Computed values

Formula, Symmetry, Method, Result
C6H5NO4S, P21/c, r²SCAN+rVV10, field gradient Vzz (N) -1.78 ×10²¹ V/m²; field gradient's asymmetry (N) 0.65; quadrupole coupling size (N) 0.881 MHz; highest NQR line (N) 0.803 MHz; field gradient Vzz (S) 16.4 ×10²¹ V/m²; field gradient's asymmetry (S) 0.41
Cu5ZnP, P4/mmm, DFT-r2SCAN, field gradient Vzz (Zn) -1.76 ×10²¹ V/m²; field gradient's asymmetry (Zn) 0.00; quadrupole coupling size (Zn) 5.18 MHz; highest NQR line (Zn) 1.55 MHz; field gradient Vzz (P) 5.58 ×10²¹ V/m²; field gradient's asymmetry (P) 0.00
SrGe2O5, Cmce, DFT-r2SCAN, field gradient Vzz (Sr) 0.88 ×10²¹ V/m²; field gradient's asymmetry (Sr) 0.18; quadrupole coupling size (Sr) 6.50 MHz; highest NQR line (Sr) 1.08 MHz
Ag2Au, Immm, DFT-r2SCAN, field gradient Vzz (Ag) 1.54 ×10²¹ V/m²; field gradient's asymmetry (Ag) 0.26
NiAgSn₆, R3̄, DFT-r2SCAN, field gradient Vzz (Ni) -1.01 ×10²¹ V/m²; field gradient's asymmetry (Ni) 0.00; quadrupole coupling size (Ni) 3.94 MHz; highest NQR line (Ni) 1.97 MHz; field gradient Vzz (Ag) 2.41 ×10²¹ V/m²; field gradient's asymmetry (Ag) 0.00
C₁₁H₇BF₉N₃, P2₁, r²SCAN+rVV10, field gradient Vzz (B) -0.109 ×10²¹ V/m²; field gradient's asymmetry (B) 0.79; quadrupole coupling size (B) 0.107 MHz; highest NQR line (B) 0.059 MHz
RbKSiTeS₂, C2/m, r²SCAN+rVV10, field gradient Vzz (Rb) -3.34 ×10²¹ V/m²; field gradient's asymmetry (Rb) 0.99; quadrupole coupling size (Rb) 10.8 MHz; highest NQR line (Rb) 6.22 MHz; field gradient Vzz (K) -1.05 ×10²¹ V/m²; field gradient's asymmetry (K) 0.61
CsLiUBr₆, P3̄1c, r²SCAN+U, field gradient Vzz (Cs) -4.76 ×10²¹ V/m²; field gradient's asymmetry (Cs) 0.00; quadrupole coupling size (Cs) 0.395 MHz; highest NQR line (Cs) 0.085 MHz; field gradient Vzz (Li) -0.007 ×10²¹ V/m²; field gradient's asymmetry (Li) 0.00
Ti12In3Ga, P4/mmm, DFT-r2SCAN, field gradient Vzz (Ga) -0.32 ×10²¹ V/m²; field gradient's asymmetry (Ga) 0.00; quadrupole coupling size (Ga) 1.32 MHz; highest NQR line (Ga) 0.659 MHz
Sc₆RuRh₅, Cmmm, DFT-r2SCAN, field gradient Vzz (Ru) -0.87 ×10²¹ V/m²; field gradient's asymmetry (Ru) 0.56; quadrupole coupling size (Ru) 9.73 MHz; highest NQR line (Ru) 2.77 MHz
Ba₄Re₂O₉(BO₃), Cm, DFT-r2SCAN, field gradient Vzz (B) 2.97 ×10²¹ V/m²; field gradient's asymmetry (B) 0.14; quadrupole coupling size (B) 2.91 MHz; highest NQR line (B) 1.46 MHz
Ti₃Rh₄Al₈, Fm3̄m, DFT-r2SCAN, field gradient Vzz (Ti) 2.63 ×10²¹ V/m²; field gradient's asymmetry (Ti) 0.00; quadrupole coupling size (Ti) 15.7 MHz; highest NQR line (Ti) 3.36 MHz
MgHf₂P₃, P3̄m1, DFT-r2SCAN, field gradient Vzz (Mg) 0.12 ×10²¹ V/m²; field gradient's asymmetry (Mg) 0.00; quadrupole coupling size (Mg) 0.566 MHz; highest NQR line (Mg) 0.170 MHz; field gradient Vzz (Hf) -1.98 ×10²¹ V/m²; field gradient's asymmetry (Hf) 0.00
tin(II) tungstate (SnWO₄), P2/c, DFT-r2SCAN, field gradient Vzz (Sn) -13.7 ×10²¹ V/m²; field gradient's asymmetry (Sn) 0.57; field gradient Vzz (W) 16.5 ×10²¹ V/m²; field gradient's asymmetry (W) 0.47
Tl₂PbCr₂O₈, R3̄m, DFT-r2SCAN, field gradient Vzz (Tl) -7.94 ×10²¹ V/m²; field gradient's asymmetry (Tl) 0.00; field gradient Vzz (Pb) -22.0 ×10²¹ V/m²; field gradient's asymmetry (Pb) 0.00; field gradient Vzz (Cr) 0.85 ×10²¹ V/m²; field gradient's asymmetry (Cr) 0.00
TaMn₂Ni₉, P4/mmm, DFT-r2SCAN, field gradient Vzz (Mn) 0.11 ×10²¹ V/m²; field gradient's asymmetry (Mn) 0.00; quadrupole coupling size (Mn) 0.910 MHz; highest NQR line (Mn) 0.273 MHz